Simulation summary

| Crystal | Space group | System | Method | Calculated band gap [eV] |
|---|---|---|---|---|
| LiCuAg$_{2}$Cl$_{4}$ | I$\bar{4}$2m | - | r²SCAN0 | 3.6 |
| Ag2TeS3 | Cc | (010) surface, 17.0 Å film | HSE06 hybrid DFT | 2.4 |
| SnGe7Te4 | Cm | - | HSE12s+SOC | 0.0 |
| Mn$_{2}$TiS$_{4}$ | Cm | - | GAM | 0.0 |
| Cs3Rb2I5 | - | (100) film, about 8 Å thick ({211} on the underlying cubic axes), with K for the outermost Cs | sX-LDA | 3.3 |
| K$_{2}$CdGeO$_{4}$ (1 0 0) surface | I$\bar{4}$ | d$_{slab}$ = 11.8 Å | HSE06 hybrid DFT | 3.6 |
| Ru2PtAl3 | - | (101) film, about 11 Å thick ({310} on the underlying cubic axes), with Si for the outermost Al | HSE06 hybrid DFT | 0.0 |
| HfFeIrGa (1 1 0) surface | F$\bar{4}$3m | d$_{slab}$ = 4.3 Å | HSE03 | 0.0 |